Compound, Space group, System, Functional, Remark, Result
α-GeSe, Pnma, Mn on Ge's site, DD-RSH-CAM, this charge state isn't settled, "nearest-neighbour distance d_NN of Mn (neighbour: Se), charge 0 2.61 angstrom; displacement of Mn from the lattice site in charge state 0 0.57 angstrom; nearest-neighbour distance d_NN of Mn (neighbour: Se), charge -2 2.60 angstrom; displacement of Mn from the lattice site in charge state -2 0.65 angstrom"
the reaction CF2C(O)CHC(CF)O* → CC(O)CHC(CF2)O* + F* on Al/Cu-terminated η2-CuAl(001) (axes b < c < a), -, -, rev-vdW-DF2, -, "r(C···F) of the scissile bond in the transition structure 1.72 angstrom; imaginary frequency of the transition state (magnitude, rigid slab) 250 1/cm; Q_ads^TS (Bader, net) -3.40 e; change in forward activation energy on including zero-point energy -0.02 eV"
zincblende indium monophosphide, F-43m, "complex formed by an In vacancy and a H interstitial defect, charge -1, spin 1/2, about Cs symmetry, nucleus: In with 4 P at 2.53 to 2.59 Å, 6.41 Å from the atom with the most spin, mean of 2 alike", r2SCAN on HSE06 geometries, -, site spin magnetisation (Voronoi-cell integration) 0.007 electrons
"indium zinc oxide (amorphous, 1 In per 2 Zn)", -, "In atom (bonded to 5 O; 3.11 Å from the defect) at interstitial H (charge -1; as a hydroxyl; nearest metals Zn at 2.5 Å, In at 2.8 Å, Zn at 2.9 Å, Zn at 3.1 Å and In at 3.1 Å)", LAK on r2SCAN geometries, "such values missed their lab check, which had only other elements; a learned potential made the glass; it may ionize in a larger cell; metals trap two of the electrons, and in HSE06 such forms are almost never as stable as charge +1", ¹¹⁵In C_Q 80 MHz
4H-carborundum, -, "complex formed by antisite Si on the C sublattice and a N interstitial defect, in its lowest form at each charge", HSE06, the pair may not be bound; not checked against measurements, "formation enthalpy change ΔH_f of the defect (q = -1, E_F = E_VBM) at -1.5% hydrostatic volumetric strain 568 meV; formation enthalpy change ΔH_f of the defect (q = -1, E_F = E_VBM) at +1.5% hydrostatic volumetric strain -554 meV; strain-induced shift in formation energy under -2% in-plane biaxial strain on (001), q = -1, E_F = E_VBM 1404 meV; strain-induced shift in formation energy under +2% in-plane biaxial strain on (001), q = -1, E_F = E_VBM -1547 meV; change in defect formation energy at -1% strain under uniaxial stress along [100] for charge state -1, most favorable orientation, Fermi level at the VBM 148 meV; change in defect formation energy at +1% strain under uniaxial stress along [100] for charge state -1, most favorable orientation, Fermi level at the VBM -411 meV"
the gas-phase ligand exchange Co(Me-amd)2 + BH3 → CoH(Me-amd) + BH2N(C(CH3)(NCH3))(CH3), -, "Me-amd: N,N'-dimethylacetamidinate", r2SCAN-D4//ωB97X-D3(BJ), not checked against measurements, reaction enthalpy ΔH_r (298 K) -5.2 kJ/mol
amorphous Ga-Zn oxide (Ga:Zn = 1:2), -, "Zn atom (bonded to 4 O at 1.89 to 2.11 Å), defect-free, quenched sample 5", r2SCAN with semicore states, such values missed their lab check; a learned potential made the glass, ⁶⁷Zn quadrupole coupling C_Q (eQV_zz/h) -24.8 MHz
H-covered Si(100)-(2×1) at 1 ML (one H per dimer atom), -, "reaction Si-H* + MnCp2 → Si-Mn(C5H5)* + CpH (ligand exchange on a hydrogen-ended surface), 1.18 nm² cell", rev-vdW-DF2//r2SCAN+rVV10, not checked against measurements, "adsorption energy before reaction (negative if bound) -1.65 eV; net reaction energy including product desorption, from separated reactants to separated products 0.11 eV"
"indium gallium oxide (amorphous, 1 In per 1 Ga)", -, "Ga atom (bonded to 4 O; to 5 O without the defect; 2.65 Å from the defect) at an O vacancy with one H 3.2 Å away (charge -1; as H on metal; the missing O was bonded to 3 In and 1 Ga; the metals nearest to the vacant site are Ga at 1.7 Å, In at 1.8 Å, In at 2.5 Å, Ga at 3.6 Å and Ga at 3.7 Å)", r²SCAN, "such values missed their lab check; a learned potential made the glass; metals trap two of the electrons, and in HSE06 such forms are almost never as stable as charge +1", gallium-71 quadrupolar coupling C_Q 26.5 MHz; electric field gradient asymmetry parameter 0.56
gas-phase protolysis NbH3Cp2 + HCOOH → NbH2(HCOO)Cp2 + H2, -, -, transition-state theory with Eckart tunneling on PW6B95-D3(BJ)//ωB97X-D3(BJ), the same calculation in ωB97M-V missed its lab check on rates, "log10 k at 100 °C (high-pressure limit, k in cm³ molecule⁻¹ s⁻¹) -26.0; log10 k at 200 °C (high-pressure limit, k in cm³ molecule⁻¹ s⁻¹) -23.4; log10 k at 300 °C (high-pressure limit, k in cm³ molecule⁻¹ s⁻¹) -21.7; log10 k at 400 °C (high-pressure limit, k in cm³ molecule⁻¹ s⁻¹) -20.4"
"gallium zinc oxide (amorphous, 5 Ga per 1 Zn)", -, "O atom (bonded to 2 Ga and 1 Zn; 2.72 Å from the defect) at interstitial H (charge -1; as H on metal; nearest metals Zn at 1.7 Å, Ga at 1.7 Å, Zn at 2.5 Å, Ga at 2.9 Å and Ga at 3.1 Å)", LAK on r2SCAN geometries, such values missed their lab check; a learned potential made the glass; usually not the lowest form at this charge, NQCC C_Q for ¹⁷O -5.22 MHz
polar Pca2₁ phase of HfO2 with 6.25 cat.% Gd and compensating vacancies on 1.56% of O sites, -, "clamped to the polar phase's (001) plane at +1% biaxial strain, in its own lowest orientation, one quasi-random Hf30Gd2O63 cell", HSE06 on r2SCAN+rVV10 geometries, not checked against measurements; 4f levels left out, computed E_g (counting any defect levels) 4.94 eV
reaction Hf(MeCp)(NH2)* + H* → Hf(NH2)* + MeCpH* on Hf/N-terminated HfN(100), -, MeCpH: 1-methylcyclopentadiene, r2SCAN+rVV10//rev-vdW-DF2, "the same calculation in rev-vdW-DF2 missed its lab check; only an estimate, as no saddle converged", activation barrier from reactants adsorbed at infinite separation 3.77 eV
"CH4 on fluorinated α-Al2O3(0001), terminal F density 5.1 nm⁻², bridging F density 5.1 nm⁻²", -, "coverage 0.73 per nm², intact", HSE06-D3//r2SCAN+rVV10, not checked against measurements, adsorption energy (negative if bound) -0.13 eV
IrSi, Pnma, "Na migration by the vacancy mechanism, on Si's site, paired with a vacancy of Si, axes b < a < c", RPBE on r2SCAN geometries, the same calculation in r2SCAN missed its lab check; may not be converged with the cell's size; an upper bound, activation energy for diffusion with a frozen-in vacancy concentration 0.72 eV
reaction ScCp2Cl(g) + 5/2 SiH3N(CH3)2(g) → ScSi(s) + 25/4 C2H4(g) + SiH3Cl(g) + 5/2 HCN(g) + 1/2 SiH4(g), -, -, optB88-vdW//rev-vdW-DF2, "this method missed its lab check, putting depositions too far uphill", "ΔE_elec of reaction 8.18 eV; free energy of reaction, ΔG_r, at 200 °C and a partial pressure of 1 bar for each gas 2.71 eV; free energy of reaction, ΔG_r, at 300 °C and a partial pressure of 1 bar for each gas 1.66 eV; free energy of reaction, ΔG_r, at 400 °C and a partial pressure of 1 bar for each gas 0.63 eV"
amorphous In-Ga-Zn oxide (In:Ga:Zn = 2:1:3), -, "Zn atom (with a share of the trapped electrons; neighbours O at 1.92, 2.03 and 2.11 Å; nearest metal In at 2.49 Å; 4.28 Å from the defect) at interstitial H (charge -1; as a hydroxyl; nearest metals In at 2.3 Å, In at 2.5 Å, Zn at 2.5 Å, Zn at 2.6 Å and Zn at 2.7 Å)", LAK on r2SCAN geometries, "such values missed their lab check; a learned potential made the glass; metals trap two of the electrons, and in HSE06 such forms are almost never as stable as charge +1", ⁶⁷Zn quadrupole coupling C_Q (eQV_zz/h) -26.5 MHz; electric field gradient asymmetry parameter 0.44
dipalladium silicide, P-62m, "Bi incorporated on the Si sublattice, the lowest of the inequivalent sites, rich limits set by the pure elements or spontaneous vacancies, ignoring other compounds", RPBE on r2SCAN geometries, not checked against measurements, "defect formation energy of dissolved Bi, Pd-rich chemical potentials, bulk Bi reference -0.36 eV; defect formation energy of dissolved Bi, Si-rich chemical potentials, bulk Bi reference 1.63 eV"
diamond (carbon), -, "complex formed by Al on a lattice site and a C vacancy, charge -1, spin 1, about D3d symmetry, nucleus: C with 4 C at 1.53 to 1.55 Å, 2.45 Å from the atom with the most spin, mean of 12 alike", HSE06, -, isotropic ¹³C hyperfine coupling constant 4.92 MHz; anisotropic ¹³C HFC A_aniso (A∥ = A_iso + 2A_aniso) 1.27 MHz; site spin magnetisation (Voronoi-cell integration) 0.017 electrons; atomic s spin population ρ_s (PAW sphere) 0.002 electrons; p-orbital spin population in the atom's PAW sphere 0.012 electrons
ordered In0.125Al0.875N, Cm, "Se incorporated on the N sublattice, an ordered alloy, on the 2a site with 4 Al neighbours at a mean 1.94 Å", HSE06, a further charge may be stable; this method missed its lab check, most positive stable charge state 1 e; lowest stable charge state 0.00 e
S diffusion along the coincidence interface of Cu(111) with N-terminated wurtzite AlN(000-1), -, "matched at 13:9 surface cells, rotated by 13.9°, AlN strained by -2.2% and -2.2%", RPBE, the same calculation in r2SCAN missed its lab check; an idealized interface; the cell's two interfaces act on each other across the thin layer, ΔE for moving the solute from its most stable bulk Cu site to the segregation site (negative = downhill) -0.73 eV
reaction 49/13 ZrAl3(s) + Zr(N(CH3)2)3Cp(g) → 27/13 Al4C3(s) + 3 AlN(s) + 62/13 ZrC(s) + 23/2 H2(g), -, -, r2SCAN+rVV10//rev-vdW-DF2, "this method missed its lab check, putting depositions too far uphill", "ΔE_elec of reaction -9.88 eV; free energy of reaction, ΔG_r, at 200 °C and a partial pressure of 1 bar for each gas -17.55 eV; free energy of reaction, ΔG_r, at 300 °C and a partial pressure of 1 bar for each gas -18.59 eV; free energy of reaction, ΔG_r, at 400 °C and a partial pressure of 1 bar for each gas -19.66 eV"
"indium zinc oxide (amorphous, 2 In per 1 Zn)", -, "In atom (with a share of the trapped electrons; neighbours O at 2.21, 2.22, 2.25 and 2.36 Å; nearest metal Zn at 2.72 Å; 1.84 Å from the defect) at an O vacancy with one H 3.8 Å away (charge -1; as H on metal; the missing O was bonded to 3 In and 1 Zn; the metals nearest to the vacant site are Zn at 1.8 Å, In at 1.8 Å, In at 2.2 Å, Zn at 2.9 Å and In at 3.2 Å)", r2SCAN ΔSCF, "not checked against measurements; a learned potential made the glass; it may ionize in a larger cell; metals trap two of the electrons, and in HSE06 such forms are almost never as stable as charge +1; without the cell's charged background, about 0.2 eV higher per unit of positive charge", ΔE_B(In 3d) with respect to the pristine-film In average -0.20 eV
titanium disilicide, Cmcm, "freestanding 4.96-nm-thick (010)-oriented thin film, 36 atomic layers, both faces Si-terminated and cut 1.99 Å above the next Ti layer, 300 K, current along [001]", r²SCAN, not checked against measurements, ballistic-limit G/W (chemical potential shift Δμ = -0.2 eV) 26.1 G₀/nm; ballistic-limit G/W (chemical potential shift Δμ = -0.1 eV) 25.9 G₀/nm; ballistic-limit G/W (chemical potential shift Δμ = +0.1 eV) 25.3 G₀/nm; ballistic-limit G/W (chemical potential shift Δμ = +0.2 eV) 25.1 G₀/nm